DFT results

* CsLa2Cl5 (I4/mcm): DFT (r2SCAN) calculated bandgap energy 0.36 eV
* NaBeP (Pnma): r2SCAN+rVV10 calculated bandgap energy 1.92 eV
* Hf2SnO2S4 (P-3m1): hybrid DFT (HSE06) calculated bandgap energy 2.41 eV
* CsRbF4 (I4_1/amd): PBE0 calculated bandgap energy 5.36 eV
* MnPdF6 (Fm-3m): hybrid DFT (HSE06) calculated bandgap energy 3.07 eV
* Tl2O3 (C2/m): hybrid DFT (HSE06) calculated bandgap energy 0.34 eV [experiment: Tl2O3 (Ia-3): band gap 1.4 eV]
* LiAcZrO4 (P4/nmm): hybrid DFT (HSE06) calculated bandgap energy 4.84 eV
* Cs2NaTaS4 (P2_1/m): an optimally tuned hybrid with spin-orbit coupling calculated bandgap energy 4.81 eV
* RhSiB (F-43m): DFT (r2SCAN) calculated bandgap energy 0.00 eV
* CuAu-I ordered InGaAs2: DFT (r2SCAN) calculated bandgap energy 0.30 eV [experiment: Ga0.5In0.5As (alloy): band gap 0.8 eV (polycrystal, 100 K, direct, n = 5e16 to 2.5e18 cm-3, photoconductivity)]
* Ra2MgF6 (I4/mmm): r2SCAN0 calculated bandgap energy 9.96 eV
* CaCr2Cl6 (P-1): r2SCAN+rVV10 calculated bandgap energy 1.49 eV
* Ni8Zn5Sn3 (Pm-3m): DFT (r2SCAN) calculated bandgap energy 0.00 eV
* CsMg2F5 (Imma): hybrid DFT (HSE06) calculated bandgap energy 6.97 eV
* Ti4TcSi2B (Ima2): DFT (r2SCAN) calculated bandgap energy 0.00 eV
* Mn2FeF6 (P-1): r2SCAN+U calculated bandgap energy 2.47 eV
* Na3VO2(HIO6)·5H2O (P-1): hybrid DFT (HSE06) calculated bandgap energy 4.57 eV
* Li2TaB4 (P6/mmm): DFT (r2SCAN) calculated bandgap energy 0.00 eV
* CsICl (I4/mmm): hybrid DFT (HSE06) calculated bandgap energy 3.50 eV
* Lu3CN (C2/m): hybrid DFT (HSE06) calculated bandgap energy 0.00 eV
* Li2BO2 (C2/m): hybrid DFT (HSE06) calculated bandgap energy 3.99 eV
* LaCoSn (Pnma), nonmagnetic calculation: DFT (PBE) calculated bandgap energy 0.00 eV
* Cr4FeGaSi2 (I4/mcm): DFT (r2SCAN) calculated bandgap energy 0.00 eV
* Ca2CuZn2SbAs2 (P6_3/mmc): hybrid DFT (HSE06) calculated bandgap energy 0.00 eV